crystal & symmetry & system & functional & lattice constant a [Å] & lattice constant b [Å] & lattice constant c [Å] & density [g/cm³] & mean distance to the nearest neighbour [Å] & shortest distance from Si to its first shell of neighbours [Å] \\
\hline
Ni3PdSi4 & Pm & +1.2% uniaxial strain along [010] & GGA-PBEsol & 5.182 & 3.434 & 5.643 & 6.529 & 2.299 & 2.236 \\